Relaxed structures from a DFT study of interstitial H in amorphous In-Ge oxide (In:Ge = 5:1)

They can include metastable forms and reference structures, such as a clean host or a free molecule. Learned potentials proposed many of the starting structures, and made any amorphous part.

A periodic cell (Ge10HIn50O95, charge +1), relaxed in r2SCAN:
156
Lattice="12.6185 0 0 0 12.6185 0 0 0 12.6185" pbc="T T T"
O 11.175 2.885 0.052
O 11.183 9.636 0.152
O 4.813 1.3 0.269
In 4.588 8.38 0.311
O 3.026 12.02 0.303
O 8.729 4.67 0.406
In 7.93 6.811 0.693
O 6.684 8.474 0.869
In 7.54 10.411 0.963
O 0.431 12.254 1.097
In 5.025 5.114 1.159
In 11.164 7.8 1.197
O 6.027 11.852 1.154
In 12.445 1.753 1.306
O 3.604 6.728 1.29
In 11.233 11.311 1.397
O 11.141 5.592 1.592
In 6.33 1.254 1.797
O 2.009 1.915 1.789
O 8.445 1.908 1.893
O 6.021 3.394 2.037
O 1.377 5.354 2.035
O 9.217 11.181 2.06
O 4.473 9.202 2.242
O 6.907 6.008 2.32
O 0.307 7.865 2.292
In 2.231 12.39 2.32
In 8.002 4.055 2.39
O 9.475 7.841 2.51
Ge 12.375 5.117 2.719
O 3.768 4.289 2.871
O 1.802 10.357 2.873
O 11.382 0.751 3.013
O 12.512 3.332 2.991
In 6.129 7.943 3.129
O 7.224 9.74 3.149
O 11.628 10.114 3.187
In 9.293 0.466 3.339
In 2.875 6.331 3.395
Ge 0.646 9.104 3.435
O 4.972 1.486 3.476
In 2.009 3.177 3.467
O 7.205 0.162 3.587
Ge 3.439 9.728 3.563
In 9.284 9.695 3.627
O 3.835 11.585 3.576
Ge 4.961 3.235 3.704
O 9.22 4.641 3.892
O 4.842 6.609 4.007
O 2.351 8.284 4.02
O 11.8 6.019 4.111
In 5.986 11.154 4.07
O 1.735 0.909 4.207
In 9.67 6.6 4.296
O 6.328 3.808 4.652
In 12.373 1.441 4.806
O 8.945 1.941 4.812
O 4.817 9.457 4.761
O 9.607 11.469 4.832
O 1.639 4.92 4.857
O 7.531 7.16 4.919
O 3.537 2.805 4.966
O 0.37 9.387 5.187
In 11.593 10.892 5.225
In 3.624 0.598 5.306
In 6.983 1.449 5.286
O 9.688 8.459 5.381
In 6.021 5.759 5.52
In 9.658 3.644 5.689
O 5.401 12.184 5.769
O 11.734 3.115 5.894
In 12.471 5.515 6.018
O 7.449 9.981 6.041
O 12.181 12.564 6.188
O 10.203 5.706 6.335
Ge 7.796 8.278 6.319
O 4.155 5.506 6.411
In 2.726 3.952 6.517
O 5.54 2.014 6.635
O 2.992 10.603 6.755
O 1.362 2.364 6.946
In 4.884 9.632 6.883
In 8.867 11.238 6.907
O 7.865 0.409 6.976
O 0.031 7.391 7.032
O 6.128 7.884 7.046
In 1.431 9.012 6.951
O 3.287 8.113 7.239
O 10.804 10.294 7.157
O 6.785 5.208 7.409
In 10.756 8.18 7.369
O 3.471 0.309 7.652
Ge 12.422 2.814 7.738
O 8.986 3.391 7.679
Ge 3.486 6.474 7.703
In 5.781 0.185 7.803
O 1.939 5.634 7.78
O 8.705 7.886 7.806
O 12.076 4.588 7.946
In 5.936 3.446 8.06
O 0.854 10.735 8.12
O 11.249 1.554 8.215
O 3.727 3.473 8.316
In 11.755 11.998 8.263
O 5.904 10.802 8.353
Ge 2.546 11.393 8.352
In 9.792 5.189 8.455
In 8.936 1.478 8.579
In 2.5 1.789 8.913
In 6.494 6.755 8.859
O 9.547 12.032 8.858
O 6.746 1.628 9.078
In 0.416 6.097 9.229
O 4.408 6.331 9.194
O 10.934 6.906 9.186
O 0.63 2.691 9.388
O 3.322 10.05 9.401
O 1.058 8.161 9.541
O 2.087 12.488 9.726
O 8.216 5.836 9.835
O 10.441 9.463 10.043
O 5.755 3.975 10.13
O 7.01 8.359 10.124
In 9.068 7.88 10.228
O 10.59 4.368 10.33
In 3.663 4.527 10.279
In 6.294 10.341 10.343
H 10.138 3.461 10.398
Ge 2.342 9.04 10.439
O 11.938 12.24 10.402
O 9.734 1.982 10.481
O 3.607 2.296 10.631
In 11.854 1.806 10.666
O 1.721 5.317 10.669
In 5.7 1.822 10.906
In 9.939 11.368 10.902
O 5.44 12.345 10.855
In 12.11 8.747 11.05
In 7.389 4.504 11.317
O 1.21 9.977 11.433
O 3.082 7.883 11.526
O 8.03 10.72 11.556
In 1.2 12.067 11.628
O 0.934 1.583 11.964
O 7.317 2.499 12.013
O 4.912 10.175 11.958
O 12.448 6.885 12.113
O 6.202 5.96 12.246
O 9.66 7.141 12.176
In 10.73 5.099 12.259
In 9.242 1.866 12.545
O 3.479 4.362 12.477
Ge 4.75 11.959 12.468
O 10.285 0.034 12.581
In 2.903 2.3 12.575
In 1.917 6.181 12.589

A periodic cell (Ge10HIn50O95, charge +1), relaxed in HSE06:
156
Lattice="12.6185 0 0 0 12.6185 0 0 0 12.6185" pbc="T T T"
O 11.159 2.848 0.059
O 11.191 9.61 0.192
O 4.833 1.308 0.269
In 4.571 8.417 0.331
O 3.037 12.042 0.298
O 8.711 4.663 0.411
In 7.897 6.806 0.652
O 6.684 8.483 0.855
In 7.539 10.418 0.959
In 5.023 5.104 1.138
O 6.035 11.86 1.144
O 0.415 12.267 1.103
In 11.165 7.778 1.21
In 12.455 1.761 1.315
O 3.63 6.729 1.267
In 11.225 11.302 1.385
O 11.176 5.581 1.577
In 6.323 1.25 1.819
O 2.028 1.907 1.789
O 8.423 1.891 1.871
O 6.025 3.407 2.044
O 1.398 5.415 2.036
O 9.216 11.168 2.063
O 6.906 6.024 2.295
O 0.273 7.87 2.342
O 4.489 9.196 2.265
In 2.228 12.387 2.314
In 8.001 4.059 2.378
O 9.502 7.84 2.539
Ge 12.408 5.134 2.714
O 3.769 4.294 2.873
O 1.821 10.357 2.853
O 11.366 0.797 3.023
O 12.563 3.355 2.95
In 6.147 7.927 3.117
O 7.22 9.726 3.161
O 11.652 10.154 3.196
In 9.285 0.468 3.339
In 2.895 6.351 3.379
Ge 0.652 9.131 3.432
O 5.005 1.514 3.501
In 2.023 3.173 3.468
O 7.204 0.139 3.59
Ge 3.447 9.737 3.569
In 9.282 9.687 3.624
O 3.836 11.591 3.571
Ge 4.966 3.261 3.71
O 9.189 4.642 3.896
O 4.845 6.63 4.013
O 2.361 8.297 3.999
O 11.786 5.98 4.111
In 5.989 11.139 4.089
O 1.743 0.916 4.208
In 9.668 6.59 4.301
O 6.301 3.85 4.666
In 12.382 1.416 4.812
O 8.909 1.949 4.795
O 4.8 9.484 4.788
O 9.611 11.458 4.824
O 1.631 4.916 4.861
O 7.525 7.154 4.941
O 3.536 2.815 4.965
O 0.405 9.421 5.18
In 11.585 10.876 5.232
In 3.637 0.621 5.297
In 6.974 1.424 5.289
O 9.684 8.45 5.374
In 6.002 5.774 5.538
In 9.669 3.629 5.673
O 5.406 12.214 5.755
O 11.732 3.083 5.884
In 12.472 5.523 6.016
O 7.467 9.978 6.066
O 12.174 12.545 6.178
O 10.214 5.686 6.327
Ge 7.796 8.276 6.325
O 4.13 5.526 6.414
In 2.716 3.964 6.512
O 5.551 2.012 6.636
O 2.998 10.594 6.783
In 1.432 9.027 6.948
In 4.865 9.611 6.908
In 8.882 11.242 6.894
O 7.872 0.399 6.979
O 1.365 2.379 6.954
O 0.028 7.411 7.004
O 6.132 7.891 7.062
O 10.8 10.283 7.159
O 3.269 8.112 7.279
In 10.752 8.167 7.348
O 6.741 5.201 7.424
O 3.463 0.309 7.651
Ge 12.42 2.806 7.73
O 9.018 3.386 7.667
Ge 3.477 6.471 7.722
In 5.782 0.179 7.794
O 1.932 5.643 7.793
O 8.716 7.871 7.793
O 12.089 4.579 7.934
In 5.907 3.438 8.062
O 0.855 10.748 8.11
O 11.256 1.542 8.192
O 3.709 3.479 8.314
In 11.759 12.001 8.258
In 9.808 5.174 8.448
O 5.867 10.804 8.367
Ge 2.543 11.399 8.358
In 8.939 1.48 8.573
O 9.556 12.033 8.845
In 2.497 1.792 8.909
In 6.494 6.751 8.862
O 6.74 1.62 9.063
In 0.417 6.101 9.234
O 4.412 6.318 9.197
O 10.935 6.889 9.158
O 0.617 2.67 9.383
O 3.291 10.06 9.418
O 1.035 8.163 9.576
O 2.08 12.498 9.721
O 8.218 5.82 9.821
O 5.743 3.955 10.129
O 7.034 8.357 10.105
O 10.435 9.443 10.089
In 9.082 7.851 10.219
O 10.581 4.374 10.349
In 3.66 4.514 10.284
In 6.298 10.334 10.346
H 10.159 3.459 10.402
O 11.935 12.24 10.396
O 9.758 1.975 10.466
Ge 2.316 9.054 10.45
O 3.606 2.288 10.628
In 11.861 1.787 10.665
O 1.735 5.338 10.669
In 5.706 1.815 10.896
In 9.92 11.363 10.875
O 5.449 12.349 10.863
In 12.109 8.758 11.09
In 7.393 4.487 11.293
O 1.195 10.003 11.435
O 3.064 7.923 11.551
O 8.017 10.727 11.552
In 1.203 12.083 11.625
O 0.935 1.584 11.973
O 7.349 2.495 11.954
O 4.919 10.187 11.96
O 12.467 6.914 12.133
O 6.212 5.922 12.231
O 9.645 7.114 12.176
In 10.692 5.065 12.283
In 9.24 1.831 12.529
O 3.479 4.348 12.473
Ge 4.761 11.97 12.467
In 2.915 2.29 12.574
In 1.921 6.205 12.579
O 10.248 12.609 12.562

A periodic cell (Ge10HIn50O95, charge +1), relaxed in r2SCAN:
156
Lattice="12.6185 0 0 0 12.6185 0 0 0 12.6185" pbc="T T T"
O 10.301 0.002 0.122
O 11.016 2.808 0.103
O 4.792 1.308 0.243
In 4.637 8.333 0.25
O 3.004 12.041 0.243
O 11.242 9.588 0.257
O 8.657 4.691 0.456
In 7.986 6.832 0.745
O 6.72 8.485 0.813
In 7.537 10.423 0.935
O 5.995 11.84 1.122
O 0.436 12.253 1.077
In 4.998 5.123 1.167
In 11.223 7.71 1.152
In 12.385 1.702 1.272
O 3.573 6.732 1.254
In 11.25 11.273 1.448
O 11.198 5.523 1.46
In 6.254 1.22 1.81
O 2.005 1.873 1.777
O 8.353 1.875 1.927
O 5.953 3.375 2.027
O 1.374 5.3 2.006
O 9.19 11.138 2.079
O 4.482 9.165 2.196
O 6.874 6.006 2.324
In 2.231 12.354 2.278
In 7.932 4.027 2.402
O 0.244 7.758 2.436
O 9.44 7.758 2.413
Ge 12.367 5.041 2.649
O 1.802 10.299 2.794
O 12.489 3.26 2.949
O 3.714 4.258 2.868
O 11.338 0.692 2.995
In 6.092 7.934 3.117
O 7.209 9.709 3.132
O 11.654 10.107 3.217
In 9.252 0.411 3.333
O 4.864 1.446 3.439
In 2.837 6.31 3.352
In 1.971 3.114 3.469
Ge 0.647 9.084 3.453
Ge 3.438 9.692 3.511
O 3.821 11.546 3.547
O 7.153 0.169 3.639
In 9.282 9.629 3.588
Ge 4.901 3.192 3.687
O 9.084 4.636 3.952
O 4.822 6.555 3.964
O 2.363 8.258 3.993
O 11.714 5.84 4.061
In 6.002 11.109 4.109
O 1.69 0.877 4.216
In 9.651 6.574 4.252
O 6.302 3.74 4.617
O 4.801 9.412 4.74
In 12.297 1.348 4.769
O 9.016 1.921 4.828
O 9.588 11.422 4.816
O 1.617 4.89 4.859
O 7.505 7.187 4.948
O 3.505 2.78 4.981
O 9.912 8.41 5.208
O 0.447 9.417 5.206
In 3.606 0.549 5.269
In 7.041 1.495 5.3
In 11.558 10.806 5.271
In 6.022 5.702 5.458
In 9.673 3.659 5.713
O 5.308 12.06 5.809
O 11.753 3.043 5.907
In 12.474 5.531 5.967
O 7.453 9.96 5.965
O 12.037 12.554 6.224
O 4.167 5.534 6.386
O 10.232 5.691 6.375
Ge 7.595 8.272 6.37
In 2.738 3.986 6.51
O 5.547 1.987 6.605
O 2.904 10.641 6.742
In 4.79 9.702 6.867
In 8.878 11.194 6.867
O 7.833 0.368 6.954
O 1.413 2.36 7.046
O 0.03 7.357 7.04
In 1.379 9.021 7.031
O 6.001 7.907 7.104
In 10.675 8.043 7.222
O 10.794 10.176 7.164
O 3.258 8.15 7.254
O 6.791 5.201 7.365
O 3.501 0.303 7.663
Ge 12.446 2.855 7.672
O 9.032 3.327 7.706
Ge 3.529 6.513 7.687
O 8.631 7.899 7.739
In 5.774 0.157 7.784
O 1.99 5.662 7.797
O 12.153 4.604 7.911
In 5.945 3.439 8.035
O 0.825 10.763 8.158
O 3.765 3.497 8.294
O 5.942 10.771 8.329
Ge 2.513 11.436 8.35
In 11.736 11.983 8.301
O 11.404 1.646 8.406
In 8.865 1.427 8.592
In 9.922 5.029 8.617
O 9.587 12.011 8.719
In 2.592 1.802 8.892
In 6.561 6.725 8.867
O 6.706 1.625 9.057
O 10.895 6.913 9.147
In 0.412 6.238 9.173
O 4.453 6.346 9.178
O 3.333 10.126 9.382
O 0.763 2.877 9.501
O 1.089 8.255 9.486
O 2.021 12.566 9.687
H 1.006 3.735 9.945
O 8.28 5.783 9.857
O 5.774 3.995 10.104
O 7.079 8.343 10.121
In 9.146 7.897 10.235
O 10.419 9.567 10.152
O 10.86 4.151 10.336
In 3.708 4.571 10.263
In 6.318 10.332 10.323
Ge 2.373 9.098 10.428
O 11.909 12.305 10.423
O 9.582 1.383 10.553
In 11.653 2.026 10.648
O 3.61 2.341 10.634
O 1.653 5.223 10.583
O 5.404 12.351 10.812
In 5.698 1.825 10.909
In 9.885 11.597 10.885
In 12.135 8.899 11.087
In 7.35 4.541 11.348
O 3.11 7.88 11.45
O 1.264 10.059 11.416
O 8.004 10.839 11.536
In 1.126 12.166 11.592
O 0.834 1.693 11.944
O 4.905 10.159 11.914
O 7.298 2.538 12.007
O 12.596 7.045 12.084
O 9.707 7.059 12.142
In 10.61 4.953 12.186
O 6.16 6.007 12.259
O 3.446 4.397 12.442
Ge 4.725 11.948 12.422
In 1.908 6.188 12.53
In 9.151 1.763 12.582
In 2.865 2.318 12.567

A periodic cell (Ge10HIn50O95, charge +1), relaxed in HSE06:
156
Lattice="12.6185 0 0 0 12.6185 0 0 0 12.6185" pbc="T T T"
O 11.001 2.763 0.102
O 10.24 12.563 0.1
O 4.802 1.311 0.243
O 3.013 12.047 0.235
In 4.618 8.388 0.281
O 11.236 9.581 0.282
O 8.651 4.676 0.471
In 7.973 6.826 0.729
O 6.72 8.493 0.81
In 7.539 10.429 0.924
In 5.009 5.122 1.135
In 11.22 7.701 1.149
O 6.009 11.851 1.103
O 0.416 12.271 1.079
O 3.615 6.741 1.23
In 12.402 1.721 1.28
O 11.25 5.522 1.423
In 11.234 11.274 1.441
In 6.25 1.216 1.821
O 2.035 1.865 1.776
O 8.335 1.858 1.913
O 5.957 3.389 2.023
O 1.404 5.384 2.004
O 9.18 11.116 2.088
O 4.494 9.169 2.233
O 6.865 6.016 2.308
In 2.227 12.348 2.257
In 7.929 4.024 2.403
O 9.441 7.741 2.412
O 0.19 7.778 2.48
Ge 12.408 5.072 2.63
O 1.813 10.307 2.793
O 12.549 3.295 2.886
O 3.717 4.274 2.866
O 11.317 0.74 3.001
In 6.11 7.916 3.107
O 7.202 9.688 3.158
O 11.676 10.155 3.224
In 9.241 0.411 3.344
In 2.869 6.334 3.334
O 4.892 1.48 3.447
In 1.986 3.113 3.468
Ge 0.645 9.11 3.451
Ge 3.438 9.709 3.53
O 3.816 11.561 3.541
O 7.15 0.142 3.633
In 9.275 9.612 3.583
Ge 4.91 3.223 3.68
O 9.074 4.631 3.95
O 11.713 5.804 4.048
O 4.827 6.59 3.991
O 2.365 8.269 3.968
In 6.01 11.088 4.138
O 1.694 0.891 4.21
In 9.662 6.559 4.246
O 6.281 3.782 4.617
In 12.309 1.303 4.776
O 8.96 1.923 4.824
O 4.769 9.457 4.785
O 9.582 11.408 4.813
O 1.608 4.878 4.869
O 3.51 2.792 4.971
O 7.503 7.181 4.976
In 3.621 0.577 5.219
O 9.952 8.396 5.173
O 0.469 9.435 5.203
In 7.01 1.443 5.307
In 11.537 10.769 5.283
In 6.01 5.708 5.478
In 9.677 3.638 5.699
O 5.334 12.153 5.771
O 11.745 2.99 5.895
In 12.473 5.54 5.955
O 7.463 9.95 5.997
O 12.024 12.517 6.216
O 4.152 5.545 6.397
O 10.249 5.668 6.352
Ge 7.576 8.264 6.387
In 2.735 3.99 6.505
O 5.563 2.009 6.616
O 2.912 10.632 6.772
In 4.758 9.661 6.915
In 8.889 11.194 6.862
O 7.826 0.348 6.972
O 0.029 7.364 7.028
In 1.371 9.034 7.033
O 1.421 2.369 7.051
O 5.994 7.905 7.131
In 10.667 8.021 7.199
O 10.777 10.152 7.167
O 3.232 8.139 7.297
O 6.759 5.197 7.385
O 3.502 0.298 7.679
Ge 12.448 2.847 7.651
O 9.079 3.31 7.704
Ge 3.521 6.502 7.708
O 8.639 7.872 7.718
In 5.754 0.159 7.78
O 1.985 5.659 7.807
O 12.161 4.59 7.887
In 5.92 3.44 8.048
O 0.824 10.775 8.147
O 3.749 3.502 8.297
O 5.894 10.776 8.338
In 11.743 11.993 8.301
O 11.439 1.634 8.405
Ge 2.509 11.444 8.358
In 8.844 1.421 8.597
In 9.943 5.003 8.623
O 9.603 12.013 8.709
In 2.588 1.805 8.89
In 6.561 6.708 8.883
O 6.692 1.619 9.052
O 10.895 6.887 9.123
In 0.416 6.245 9.162
O 4.454 6.33 9.187
O 3.304 10.139 9.4
O 0.764 2.882 9.502
O 1.071 8.259 9.508
O 1.999 12.579 9.679
O 8.286 5.754 9.85
H 1.003 3.734 9.937
O 5.763 3.981 10.112
O 7.106 8.339 10.092
In 9.161 7.863 10.231
O 10.414 9.539 10.183
In 3.7 4.558 10.267
In 6.323 10.324 10.319
O 10.875 4.154 10.355
Ge 2.346 9.113 10.437
O 11.899 12.306 10.424
O 9.59 1.395 10.537
In 11.652 2.027 10.636
O 3.608 2.334 10.633
O 1.665 5.258 10.585
O 5.411 12.357 10.816
In 5.699 1.821 10.905
In 9.879 11.575 10.862
In 12.133 8.916 11.118
In 7.362 4.517 11.336
O 1.244 10.088 11.41
O 3.102 7.929 11.475
O 7.994 10.832 11.522
In 1.115 12.188 11.586
O 4.922 10.175 11.915
O 0.837 1.7 11.954
O 7.321 2.525 11.968
O 9.697 7.031 12.139
O 0.014 7.104 12.111
In 10.579 4.906 12.208
O 6.202 5.974 12.25
O 3.451 4.393 12.437
Ge 4.735 11.962 12.418
In 1.923 6.225 12.516
In 9.145 1.722 12.572
In 2.875 2.318 12.566

A periodic cell (Ge10HIn50O95, charge +1), relaxed in r2SCAN:
156
Lattice="12.6185 0 0 0 12.6185 0 0 0 12.6185" pbc="T T T"
O 11.059 9.652 0.036
In 4.982 8.085 0.057
O 10.963 2.79 0.231
O 3.028 12.207 0.188
O 4.917 1.26 0.296
O 7.214 8.422 0.3
O 8.582 4.705 0.587
In 7.587 10.39 0.867
In 11.323 7.803 1.043
O 0.405 12.26 1.005
O 6.104 11.809 1.121
In 5.032 5.066 1.201
O 3.562 6.681 1.221
In 8.208 6.778 1.156
In 12.407 1.736 1.284
In 11.224 11.285 1.324
O 11.293 5.635 1.513
O 8.434 1.691 1.76
O 1.95 1.891 1.785
In 6.321 1.189 1.852
O 4.645 8.986 2.034
O 9.222 11.146 2.01
O 6.117 3.362 2.16
O 1.405 5.25 2.163
In 2.225 12.335 2.239
O 6.65 6.146 2.311
O 0.357 7.811 2.299
In 8.14 3.701 2.513
O 9.599 7.777 2.485
O 1.874 10.272 2.554
Ge 12.362 5.101 2.763
O 11.378 0.67 2.948
O 3.822 4.28 2.865
O 12.462 3.304 3.008
O 7.222 9.615 2.99
O 11.669 10.079 3.132
Ge 3.533 9.665 3.247
In 9.306 0.395 3.317
In 2.847 6.346 3.339
In 6.006 7.89 3.328
Ge 0.723 9.132 3.349
O 3.962 11.46 3.266
In 1.978 3.311 3.368
In 9.264 9.658 3.541
O 7.24 0.067 3.582
O 5.084 1.498 3.619
O 9.39 4.671 3.721
Ge 4.969 3.266 3.768
O 2.445 8.325 3.865
In 6.013 11.095 3.983
O 11.833 6.03 4.149
O 1.817 0.631 4.183
O 4.704 6.558 4.201
In 9.742 6.605 4.34
O 8.723 2.153 4.445
O 4.863 9.405 4.605
In 12.486 1.174 4.727
O 6.265 3.858 4.79
O 9.615 11.415 4.791
O 3.434 2.805 4.904
O 1.64 4.98 4.939
O 7.532 7.082 4.876
O 0.588 9.484 5.101
In 6.906 1.444 5.215
In 3.622 0.627 5.339
O 9.615 8.508 5.311
In 11.544 10.652 5.282
In 9.771 3.573 5.551
In 5.985 5.792 5.64
O 5.372 12.145 5.69
O 11.654 2.705 5.829
O 7.427 9.942 6.011
In 12.539 5.774 6.101
O 10.118 5.598 6.22
Ge 7.879 8.243 6.228
O 12.019 12.432 6.156
In 2.679 3.947 6.519
O 5.46 1.992 6.607
O 4.216 5.398 6.653
O 3.082 10.565 6.75
In 4.923 9.586 6.763
In 8.833 11.269 6.843
O 7.897 0.48 6.863
O 1.419 2.22 6.852
O 12.411 7.652 6.961
O 6.149 7.825 6.963
In 1.43 8.979 7.023
O 3.298 8.057 7.227
O 10.717 10.268 7.223
Ge 12.451 2.709 7.542
O 9.041 3.316 7.545
O 6.932 5.18 7.502
In 5.793 0.178 7.736
O 3.517 0.307 7.671
O 12.087 4.451 7.65
O 8.681 7.64 7.707
O 1.812 5.677 7.809
Ge 3.405 6.444 7.819
In 10.687 8.305 7.936
O 0.907 10.799 7.944
In 5.842 3.438 8.035
In 9.174 5.345 8.118
O 5.989 10.802 8.22
Ge 2.575 11.422 8.286
In 11.804 11.971 8.26
O 11.472 1.486 8.408
O 3.675 3.481 8.356
In 8.924 1.505 8.582
O 9.526 12.064 8.801
In 2.499 1.804 8.911
In 6.435 6.786 8.862
O 6.731 1.612 9.032
O 10.95 6.445 9.047
O 0.76 2.992 9.253
O 4.386 6.309 9.264
In 0.371 5.269 9.448
O 1.176 8.421 9.452
O 3.448 10.25 9.452
O 1.864 12.544 9.584
O 8.174 5.933 9.962
H 10.649 6.554 9.961
O 10.283 9.058 9.96
O 5.794 3.97 10.097
O 6.661 8.391 10.098
In 6.044 10.383 10.227
O 11.962 11.377 10.339
O 9.756 1.999 10.426
In 3.764 4.491 10.426
Ge 2.468 9.148 10.44
O 3.64 2.17 10.625
In 11.818 2.376 10.609
O 11.49 4.457 10.673
O 1.896 5.314 10.839
In 9.906 11.267 10.763
In 5.742 1.837 10.906
In 12.245 9.096 10.926
O 5.474 12.347 10.864
In 8.54 8.254 10.986
O 8.056 10.469 11.344
In 7.283 4.652 11.413
O 3.276 7.93 11.402
In 1.097 12.101 11.527
O 1.461 10.036 11.597
O 0.782 1.621 11.849
O 7.34 2.606 11.963
O 0.037 7.283 12.041
O 4.959 10.145 12.026
O 5.942 6.087 12.196
O 9.718 7.005 12.255
In 9.177 1.693 12.399
In 10.551 4.886 12.387
O 10.204 12.503 12.437
O 3.743 4.067 12.522
In 1.923 6.544 12.531
Ge 4.78 11.94 12.48
In 2.933 2.137 12.572

A periodic cell (Ge10HIn50O95, charge +1), relaxed in HSE06:
156
Lattice="12.6185 0 0 0 12.6185 0 0 0 12.6185" pbc="T T T"
In 4.985 8.1 0.068
O 11.074 9.643 0.069
O 10.95 2.783 0.243
O 3.053 12.229 0.191
O 4.948 1.27 0.29
O 7.225 8.454 0.291
O 8.581 4.72 0.579
In 7.599 10.409 0.87
O 0.403 12.276 1.012
In 8.189 6.793 1.137
In 11.326 7.794 1.056
O 6.125 11.824 1.106
In 5.032 5.079 1.186
O 3.548 6.677 1.179
In 12.413 1.746 1.286
In 11.231 11.283 1.335
O 11.324 5.63 1.5
O 8.422 1.687 1.756
O 1.961 1.9 1.783
In 6.318 1.194 1.866
O 4.633 8.957 2.039
O 9.228 11.128 2.021
O 6.132 3.383 2.158
O 1.418 5.262 2.218
In 2.229 12.34 2.237
O 6.621 6.199 2.28
O 0.319 7.814 2.345
In 8.156 3.692 2.473
O 9.582 7.758 2.483
O 1.865 10.287 2.581
Ge 12.37 5.106 2.771
O 11.362 0.683 2.947
O 3.836 4.294 2.854
O 12.481 3.313 2.983
O 7.203 9.628 3.003
O 11.684 10.102 3.148
Ge 3.53 9.669 3.236
O 3.979 11.444 3.201
In 9.297 0.382 3.323
In 2.863 6.373 3.312
In 6 7.902 3.345
In 1.984 3.341 3.358
Ge 0.719 9.142 3.363
In 9.243 9.642 3.538
O 7.231 0.063 3.581
O 5.099 1.53 3.619
O 9.356 4.645 3.725
Ge 4.981 3.291 3.758
O 2.445 8.334 3.844
In 5.985 11.11 3.981
O 1.831 0.628 4.187
O 11.797 5.994 4.157
O 4.695 6.574 4.207
In 9.714 6.577 4.336
O 8.726 2.116 4.471
O 4.846 9.425 4.61
In 12.487 1.128 4.714
O 6.245 3.883 4.797
O 9.611 11.393 4.785
O 3.43 2.836 4.891
O 7.507 7.079 4.89
O 1.615 4.978 4.967
O 0.575 9.45 5.115
In 6.901 1.434 5.214
O 9.591 8.484 5.281
In 11.53 10.613 5.288
In 3.614 0.698 5.368
In 9.784 3.541 5.544
In 5.962 5.797 5.651
O 5.341 12.181 5.664
O 11.665 2.662 5.814
O 7.439 9.931 6.05
In 12.53 5.782 6.097
O 12.012 12.394 6.135
O 10.098 5.559 6.206
Ge 7.88 8.235 6.23
In 2.668 3.967 6.52
O 5.466 1.994 6.605
O 4.194 5.418 6.659
In 4.901 9.56 6.777
O 3.079 10.547 6.779
In 8.845 11.266 6.825
O 7.876 0.453 6.863
O 1.443 2.226 6.864
O 12.412 7.642 6.987
O 6.15 7.826 6.979
In 1.421 8.984 7.045
O 10.706 10.24 7.222
O 3.279 8.056 7.283
Ge 12.463 2.69 7.516
O 9.058 3.293 7.544
O 6.907 5.167 7.504
O 12.117 4.429 7.62
In 5.786 0.168 7.715
O 3.505 0.311 7.665
O 8.697 7.617 7.684
O 1.822 5.674 7.847
Ge 3.405 6.441 7.852
O 0.907 10.814 7.939
In 5.828 3.431 8.041
In 10.69 8.286 7.968
In 9.146 5.327 8.089
O 5.931 10.805 8.23
In 11.801 11.962 8.245
Ge 2.572 11.432 8.289
O 11.509 1.469 8.389
O 3.672 3.48 8.353
In 8.903 1.495 8.579
O 9.532 12.066 8.775
In 2.501 1.808 8.913
In 6.45 6.789 8.868
O 6.719 1.601 9.018
O 10.926 6.398 9.029
O 0.757 2.986 9.252
O 4.412 6.292 9.273
In 0.376 5.213 9.44
O 1.157 8.473 9.486
O 3.425 10.287 9.471
O 1.86 12.558 9.58
O 8.159 5.884 9.932
H 10.628 6.492 9.941
O 10.306 9.055 9.97
O 5.783 3.944 10.104
O 6.734 8.416 10.063
In 6.071 10.389 10.229
O 11.953 11.398 10.338
O 9.794 1.897 10.419
In 3.764 4.468 10.424
Ge 2.454 9.195 10.452
O 3.64 2.157 10.629
In 11.824 2.364 10.596
O 11.504 4.442 10.7
In 9.908 11.322 10.748
O 1.911 5.325 10.82
In 5.755 1.834 10.903
O 5.504 12.348 10.876
In 8.571 8.302 11.008
In 12.243 9.122 10.956
O 8.084 10.491 11.344
In 7.275 4.654 11.399
O 3.284 7.98 11.394
In 1.095 12.127 11.524
O 1.454 10.075 11.614
O 0.77 1.624 11.853
O 7.386 2.611 11.907
O 4.984 10.154 12.023
O 0.058 7.321 12.065
O 5.962 6.1 12.199
O 9.71 7.008 12.255
In 9.189 1.684 12.398
In 10.552 4.877 12.4
O 3.773 4.051 12.511
In 1.943 6.591 12.465
Ge 4.8 11.946 12.478
O 10.179 12.483 12.462
In 2.962 2.131 12.583
